DFT results

Crystal  Symmetry  System  Method  DOS within ~0.2 eV of EF [states/eV per atom]  Average Fermi velocity [10⁵ m/s]  DOS spin polarization near EF [%]  Maximum spin magnetic moment on a single atom [μ_B]
CoNi2  I4/mmm  -0.5% biaxial strain in the (001) plane  LDA  1.004  3.397  -69.34  1.772